Computed values

alpha-molybdenum diboride in P6/mmm, #191, point defect Ga<sub>Mo</sub>, site fraction 1/8 by v2-sregTM -> DOS near E<sub>F</sub> (about ±0.4 eV) 0.470 states/eV per atom
Y<sub>4</sub>TeSe<sub>2</sub> in R-3m, #166, neutral point defect Va<sub>Se</sub>, supercell size: 28 atoms by rev-vdW-DF2 -> DOS near E<sub>F</sub> (about ±0.4 eV) 0.704 states/eV per atom
ZrNb<sub>2</sub>WN<sub>4</sub> in P3m1, #156, point defect Hf<sub>Nb</sub> (site 1 of 2), site fraction 1/8 by PBEsol -> DOS near E<sub>F</sub> (about ±0.4 eV) 0.313 states/eV per atom
ScPdAuAg in I-4m2, #119, neutral point defect Sc<sub>Au</sub>, supercell size: 32 atoms by HSEsol -> DOS near E<sub>F</sub> (about ±0.4 eV) 0.358 states/eV per atom